the reaction Ti(N(CH3)2)(NH3)* → Ti(HN(CH3)2)(NH2)* on N/Ti-terminated TiN(100) was studied in harmonic transition-state theory on r²SCAN+rVV10//rev-vdW-DF2 (remark: the same calculation in rev-vdW-DF2 missed its lab check on barriers), where its log₁₀ of the forward rate constant kf (s⁻¹) at 200 °C equals 2.3, its log₁₀ of the forward rate constant kf (s⁻¹) at 300 °C equals 4.3, its log₁₀ of the forward rate constant kf (s⁻¹) at 400 °C equals 5.6 and its log₁₀ of the backward rate constant kb (s⁻¹) at 300 °C equals 3.7.
Within harmonic transition-state theory on r²SCAN+rVV10//rev-vdW-DF2, the CH3C(CH2)CC(CH2)CH3 + O → CH3C(CH)CC(CH2)CH3 + OH reaction with all species adsorbed on Ru(10-11) (remark: the same calculation in rev-vdW-DF2 missed its lab check on barriers) is found to have a log10 of the forward rate constant in s⁻¹ at 200 °C, per site at unit coverages of 1.2, a log10 of the forward rate constant in s⁻¹ at 300 °C, per site at unit coverages of 3.3, a log10 of the forward rate constant in s⁻¹ at 400 °C, per site at unit coverages of 4.8 and a 300 °C reverse rate constant per site at unit coverages, log10(k/s⁻¹) of 2.9.
Within harmonic transition-state theory on optB88-vdW//rev-vdW-DF2, the reaction CHNH* → CH* + NH* on Mo/Si-terminated tetragonal MoSi2(110) (remark: the same calculation in rev-vdW-DF2 missed its lab check on barriers) is found to have a log₁₀ of the forward rate constant kf (s⁻¹) at 200 °C of 1.9, a log₁₀ of the forward rate constant kf (s⁻¹) at 300 °C of 4.0, a log₁₀ of the forward rate constant kf (s⁻¹) at 400 °C of 5.4 and a 300 °C reverse rate constant per site at unit coverages, log10(k/s⁻¹) of -6.4.
the CH2CCH + O → CHCCH + OH reaction with all species adsorbed on W(110) was studied in harmonic transition-state theory on rev-vdW-DF2 (remark: this method missed its lab check on barriers), where its log10 of the forward rate constant in s⁻¹ at 200 °C, per site at unit coverages equals -4.7, its log10 of the forward rate constant in s⁻¹ at 300 °C, per site at unit coverages equals -1.6, its log10 of the forward rate constant in s⁻¹ at 400 °C, per site at unit coverages equals 0.6 and its 300 °C reverse rate constant per site at unit coverages, log10(k/s⁻¹) equals 7.5.
CH3OH* → CH2OH* + H* on Al/Ni-terminated NiAl(110) was studied in harmonic transition-state theory on rev-vdW-DF2 (remark: this method missed its lab check on barriers), where its log₁₀ of the forward rate constant kf (s⁻¹) at 200 °C equals -1.5, its log₁₀ of the forward rate constant kf (s⁻¹) at 300 °C equals 0.8, its log₁₀ of the forward rate constant kf (s⁻¹) at 400 °C equals 2.5, its 300 °C reverse rate constant per site at unit coverages, log10(k/s⁻¹) equals 5.4 and its log10 of the fraction of gas-phase collisions with the surface that lead to reaction at 300 °C equals -9.2.
the CH3CCHC(CH2)O + O → CH3CCHC(CH)O + OH reaction with all species adsorbed on Mo(321) was studied in harmonic transition-state theory on optB88-vdW//rev-vdW-DF2 (remark: the same calculation in rev-vdW-DF2 missed its lab check on barriers), where its log10 of the forward rate constant in s⁻¹ at 200 °C, per site at unit coverages equals -1.4, its log10 of the forward rate constant in s⁻¹ at 300 °C, per site at unit coverages equals 1.0, its log10 of the forward rate constant in s⁻¹ at 400 °C, per site at unit coverages equals 2.8 and its 300 °C reverse rate constant per site at unit coverages, log10(k/s⁻¹) equals 4.6.
the reaction Co(acac)3* → Co(CH3C(O)CHC(CH2)O)(acac)2* + H* on Al/Co-terminated CoAl(110) (acac: acetylacetonate) was studied in harmonic transition-state theory on optB88-vdW//rev-vdW-DF2 (remark: the same calculation in rev-vdW-DF2 missed its lab check on barriers), where its log₁₀ of the forward rate constant kf (s⁻¹) at 200 °C equals 11.1, its log₁₀ of the forward rate constant kf (s⁻¹) at 300 °C equals 11.4, its log₁₀ of the forward rate constant kf (s⁻¹) at 400 °C equals 11.5 and its log10 of the fraction of gas-phase collisions with the surface that lead to reaction at 300 °C equals 0.0.
*SiFI₃ → *SiI₃ + *F on TaSi₂(101̄2) (Si-terminated) was studied in harmonic transition-state theory on r²SCAN+rVV10//rev-vdW-DF2 (remark: the same calculation in rev-vdW-DF2 missed its lab check on barriers; the path may rise further; only an estimate, as no saddle converged; further bonds break past the saddle), where its log₁₀ of the forward rate constant kf (s⁻¹) at 200 °C equals 8.1, its log₁₀ of the forward rate constant kf (s⁻¹) at 300 °C equals 8.8, its log₁₀ of the forward rate constant kf (s⁻¹) at 400 °C equals 9.3, its 300 °C reverse rate constant per site at unit coverages, log10(k/s⁻¹) equals 1.2 and its log10 of the fraction of gas-phase collisions with the surface that lead to reaction at 300 °C equals -3.3.
Within harmonic transition-state theory on optB88-vdW//rev-vdW-DF2, the reaction CH3O* → HCHO* + H* on Si-terminated IrSi(011) (axes b < a < c) (remark: the same calculation in rev-vdW-DF2 missed its lab check on barriers) is found to have a log₁₀ of the forward rate constant kf (s⁻¹) at 200 °C of -2.3, a log₁₀ of the forward rate constant kf (s⁻¹) at 300 °C of 0.1, a log₁₀ of the forward rate constant kf (s⁻¹) at 400 °C of 1.8 and a 300 °C reverse rate constant per site at unit coverages, log10(k/s⁻¹) of 4.8.
the reaction Rh(acac)(CO)2* → Rh(CO)2* + acac* on Rh(111) precovered with 5.1 O per nm² (1.57 nm² cell, acac: acetylacetonate) was studied in harmonic transition-state theory on rev-vdW-DF2 (remark: this method missed its lab check on clean surfaces' barriers; the barrier may be too high, as the path starts above the reactants' lowest state; may be too fast, as any rise to the separated fragments isn't counted), where its log₁₀ of the forward rate constant kf (s⁻¹) at 200 °C equals -0.6, its log₁₀ of the forward rate constant kf (s⁻¹) at 300 °C equals 2.0, its log₁₀ of the forward rate constant kf (s⁻¹) at 400 °C equals 3.8 and its log10 of the reactive uptake coefficient at 300 °C, excluding site blocking by the layer equals 0.0.
Within harmonic transition-state theory on RPBE//rev-vdW-DF2, the reaction Ta(NH2)I* + H* → Ta(NH2)* + HI* on N-terminated ε-TaN(10-11) (remark: only an estimate, as no saddle converged) is found to have a log10 of the forward rate constant in s⁻¹ at 200 °C, per site at unit coverages of -15.1, a log10 of the forward rate constant in s⁻¹ at 300 °C, per site at unit coverages of -10.0, a log10 of the forward rate constant in s⁻¹ at 400 °C, per site at unit coverages of -6.4 and a 300 °C reverse rate constant per site at unit coverages, log10(k/s⁻¹) of 13.1.
CH3C(CH)O_ads → CH3C(C)O_ads + H_ads on aluminum-terminated RuAl(100) was studied in harmonic transition-state theory on optB88-vdW//rev-vdW-DF2 (remark: the same calculation in rev-vdW-DF2 missed its lab check on barriers; a much lower path may exist), where its log₁₀ of the forward rate constant kf (s⁻¹) at 200 °C equals -3.6, its log₁₀ of the forward rate constant kf (s⁻¹) at 300 °C equals -0.8, its log₁₀ of the forward rate constant kf (s⁻¹) at 400 °C equals 1.2 and its 300 °C reverse rate constant per site at unit coverages, log10(k/s⁻¹) equals 1.5.
the reaction SiHI2* → SiHI* + I* on Ni-terminated δ-Ni2Si(100) (axes b < a < c) was studied in harmonic transition-state theory on RPBE//rev-vdW-DF2 (remark: no saddle was found on the path; further bonds break past the saddle), where its log₁₀ of the forward rate constant kf (s⁻¹) at 200 °C equals 13.0, its log₁₀ of the forward rate constant kf (s⁻¹) at 300 °C equals 13.1, its log₁₀ of the forward rate constant kf (s⁻¹) at 400 °C equals 13.1 and its 300 °C reverse rate constant per site at unit coverages, log10(k/s⁻¹) equals 9.0.
Within harmonic transition-state theory on optB88-vdW//rev-vdW-DF2, TiCl4* → TiCl3* + Cl* on the Si/Ti-terminated C54-TiSi2(131) surface (lattice parameters a < b < c) (remark: the same calculation in rev-vdW-DF2 missed its lab check on barriers; the saddle has no imaginary mode on a rigid slab; it probably has a faster way to split) is found to have a log₁₀ of the forward rate constant kf (s⁻¹) at 200 °C of 11.8, a log₁₀ of the forward rate constant kf (s⁻¹) at 300 °C of 12.0, a log₁₀ of the forward rate constant kf (s⁻¹) at 400 °C of 12.1, a 300 °C reverse rate constant per site at unit coverages, log10(k/s⁻¹) of 1.3 and a log10 of the fraction of gas-phase collisions with the surface that lead to reaction at 300 °C of 0.0.
Within harmonic transition-state theory on RPBE//rev-vdW-DF2, the reaction Ru(cyclo[CH2CHCHCHCHCH])* → Ru* + cyclo[CH2CHCHCHCHCH]* on Ru/Si-terminated CsCl-type RuSi(110) (remark: a much lower path may exist; DFT didn't follow the whole path) is found to have a log₁₀ of the forward rate constant kf (s⁻¹) at 200 °C of -12.5, a log₁₀ of the forward rate constant kf (s⁻¹) at 300 °C of -8.3, a log₁₀ of the forward rate constant kf (s⁻¹) at 400 °C of -5.3 and a 300 °C reverse rate constant per site at unit coverages, log10(k/s⁻¹) of 6.9.
Within harmonic transition-state theory on RPBE//rev-vdW-DF2, C2H5* dissociation to CH3CH* + H* at the (211) surface of iridium is found to have a log₁₀ of the forward rate constant kf (s⁻¹) at 200 °C of 12.4, a log₁₀ of the forward rate constant kf (s⁻¹) at 300 °C of 12.5, a log₁₀ of the forward rate constant kf (s⁻¹) at 400 °C of 12.6 and a 300 °C reverse rate constant per site at unit coverages, log10(k/s⁻¹) of 7.0.
Within harmonic transition-state theory on rev-vdW-DF2, AlH(CH3)2I(ads) → AlH(CH3)I(ads) + CH3(ads) on Al3Ti(110) with Al termination (remark: this method missed its lab check on barriers; a bond is so stretched that an adsorbate may be little more than its pieces; only an estimate, as no saddle converged) is found to have a log₁₀ of the forward rate constant kf (s⁻¹) at 200 °C of 10.6, a log₁₀ of the forward rate constant kf (s⁻¹) at 300 °C of 10.9 and a log₁₀ of the forward rate constant kf (s⁻¹) at 400 °C of 11.1.
Within harmonic transition-state theory on RPBE//rev-vdW-DF2, CH2OH* → CH2* + OH* on Al/Rh-terminated RhAl(110) is found to have a log₁₀ of the forward rate constant kf (s⁻¹) at 200 °C of 7.8, a log₁₀ of the forward rate constant kf (s⁻¹) at 300 °C of 8.7, a log₁₀ of the forward rate constant kf (s⁻¹) at 400 °C of 9.4 and a 300 °C reverse rate constant per site at unit coverages, log10(k/s⁻¹) of 5.8.
C2H2* → 2 CH* on Ni/Si-terminated NiSi(111) was studied in harmonic transition-state theory on rev-vdW-DF2 (remark: this method missed its lab check on barriers), where its log₁₀ of the forward rate constant kf (s⁻¹) at 200 °C equals -4.1, its log₁₀ of the forward rate constant kf (s⁻¹) at 300 °C equals -1.1, its log₁₀ of the forward rate constant kf (s⁻¹) at 400 °C equals 1.0, its 300 °C reverse rate constant per site at unit coverages, log10(k/s⁻¹) equals -0.3 and its log10 of the fraction of gas-phase collisions with the surface that lead to reaction at 300 °C equals 0.0.
HCHO* → HCO* + H* on Hf/N-terminated HfN(100) was studied in harmonic transition-state theory on r²SCAN+rVV10//rev-vdW-DF2 (remark: the same calculation in rev-vdW-DF2 missed its lab check on barriers; the program warned about an electronic state), where its log₁₀ of the forward rate constant kf (s⁻¹) at 200 °C equals 2.4, its log₁₀ of the forward rate constant kf (s⁻¹) at 300 °C equals 4.2, its log₁₀ of the forward rate constant kf (s⁻¹) at 400 °C equals 5.6, its 300 °C reverse rate constant per site at unit coverages, log10(k/s⁻¹) equals 8.0 and its log10 of the fraction of gas-phase collisions with the surface that lead to reaction at 300 °C equals 0.0.
Within harmonic transition-state theory on r²SCAN+rVV10//rev-vdW-DF2, SiClI2_ads → SiClI_ads + I_ads on silicon-terminated NbSi2(10-12) (remark: the same calculation in rev-vdW-DF2 missed its lab check on barriers) is found to have a log₁₀ of the forward rate constant kf (s⁻¹) at 200 °C of 11.8, a log₁₀ of the forward rate constant kf (s⁻¹) at 300 °C of 12.0, a log₁₀ of the forward rate constant kf (s⁻¹) at 400 °C of 12.0 and a 300 °C reverse rate constant per site at unit coverages, log10(k/s⁻¹) of 6.2.
AlH3(N(CH3)3)* → AlH3* + N(CH3)3* on Al/Sc-terminated Al3Sc(111) was studied in harmonic transition-state theory on optB88-vdW//rev-vdW-DF2 (remark: the same calculation in rev-vdW-DF2 missed its lab check on barriers; it probably has a faster way to split), where its log₁₀ of the forward rate constant kf (s⁻¹) at 200 °C equals 7.3, its log₁₀ of the forward rate constant kf (s⁻¹) at 300 °C equals 8.4, its log₁₀ of the forward rate constant kf (s⁻¹) at 400 °C equals 9.2, its 300 °C reverse rate constant per site at unit coverages, log10(k/s⁻¹) equals 7.4 and its log10 of the fraction of gas-phase collisions with the surface that lead to reaction at 300 °C equals 0.0.
Within harmonic transition-state theory on optB88-vdW//rev-vdW-DF2, cyclo[C(CH2CH3)(SiH3)CHCHCHCH]* → EtCp* + SiH3* on Si-terminated NiSi2(111) (remark: the same calculation in rev-vdW-DF2 missed its lab check on barriers) is found to have a log₁₀ of the forward rate constant kf (s⁻¹) at 200 °C of 4.6, a log₁₀ of the forward rate constant kf (s⁻¹) at 300 °C of 6.2, a log₁₀ of the forward rate constant kf (s⁻¹) at 400 °C of 7.3, a 300 °C reverse rate constant per site at unit coverages, log10(k/s⁻¹) of -3.2 and a log10 of the fraction of gas-phase collisions with the surface that lead to reaction at 300 °C of -4.3.
Within harmonic transition-state theory on optB88-vdW//rev-vdW-DF2, the reaction SiH2Cl* → SiHCl* + H* on Co/Si-terminated CoSi2(110) (remark: the same calculation in rev-vdW-DF2 missed its lab check on barriers) is found to have a log₁₀ of the forward rate constant kf (s⁻¹) at 200 °C of 12.4, a log₁₀ of the forward rate constant kf (s⁻¹) at 300 °C of 12.6, a log₁₀ of the forward rate constant kf (s⁻¹) at 400 °C of 12.7 and a 300 °C reverse rate constant per site at unit coverages, log10(k/s⁻¹) of 12.8.
Within harmonic transition-state theory on r²SCAN+rVV10//rev-vdW-DF2, the reaction CH3N(CH)CH2CH(CH3)O* → CH3N(C)CH2CH(CH3)O* + H* on Ni(111) (remark: the same calculation in rev-vdW-DF2 missed its lab check on barriers) is found to have a log₁₀ of the forward rate constant kf (s⁻¹) at 200 °C of 12.6, a log₁₀ of the forward rate constant kf (s⁻¹) at 300 °C of 12.7, a log₁₀ of the forward rate constant kf (s⁻¹) at 400 °C of 12.7 and a 300 °C reverse rate constant per site at unit coverages, log10(k/s⁻¹) of 5.9.
CO2_ads → CO_ads + O_ads on silicon-terminated Mo5Si3(110) was studied in harmonic transition-state theory on rev-vdW-DF2 (remark: this method missed its lab check on barriers), where its log₁₀ of the forward rate constant kf (s⁻¹) at 200 °C equals 8.2, its log₁₀ of the forward rate constant kf (s⁻¹) at 300 °C equals 9.2, its log₁₀ of the forward rate constant kf (s⁻¹) at 400 °C equals 9.8, its 300 °C reverse rate constant per site at unit coverages, log10(k/s⁻¹) equals -4.1 and its log10 of the fraction of gas-phase collisions with the surface that lead to reaction at 300 °C equals -1.8.
AlCl* + H* → HCl* + Al* on Al3Ta(110) (Al termination) was studied in harmonic transition-state theory on RPBE//rev-vdW-DF2 (remark: probably too high; only an estimate, as no saddle converged), where its log10 of the forward rate constant in s⁻¹ at 200 °C, per site at unit coverages equals 3.7, its log10 of the forward rate constant in s⁻¹ at 300 °C, per site at unit coverages equals 5.7, its log10 of the forward rate constant in s⁻¹ at 400 °C, per site at unit coverages equals 7.1 and its 300 °C reverse rate constant per site at unit coverages, log10(k/s⁻¹) equals 12.2.
CHOH* dissociation to COH* and H* on the Mo/N termination of β-Mo2N(001) was studied in harmonic transition-state theory on rev-vdW-DF2 (remark: this method missed its lab check on barriers; the program warned about an electronic state; only an estimate, as no saddle converged), where its log₁₀ of the forward rate constant kf (s⁻¹) at 200 °C equals 11.0, its log₁₀ of the forward rate constant kf (s⁻¹) at 300 °C equals 11.4 and its log₁₀ of the forward rate constant kf (s⁻¹) at 400 °C equals 11.6.
CH2CCH(ads) → CH2C(ads) + CH(ads) on Al-terminated theta-CuAl2(001) was studied in harmonic transition-state theory on r²SCAN+rVV10//rev-vdW-DF2 (remark: the same calculation in rev-vdW-DF2 missed its lab check on barriers), where its log₁₀ of the forward rate constant kf (s⁻¹) at 200 °C equals -6.1, its log₁₀ of the forward rate constant kf (s⁻¹) at 300 °C equals -2.6, its log₁₀ of the forward rate constant kf (s⁻¹) at 400 °C equals -0.1 and its 300 °C reverse rate constant per site at unit coverages, log10(k/s⁻¹) equals -3.3.
Within harmonic transition-state theory on optB88-vdW//rev-vdW-DF2, the decomposition of adsorbed cyclo[CCHCHCHCHCH] to adsorbed cyclo[CCCHCHCHCH] and adsorbed H on Si-terminated tetragonal WSi2(112) (remark: the same calculation in rev-vdW-DF2 missed its lab check on barriers) is found to have a log₁₀ of the forward rate constant kf (s⁻¹) at 200 °C of -4.0, a log₁₀ of the forward rate constant kf (s⁻¹) at 300 °C of -1.2, a log₁₀ of the forward rate constant kf (s⁻¹) at 400 °C of 0.9 and a 300 °C reverse rate constant per site at unit coverages, log10(k/s⁻¹) of 0.2.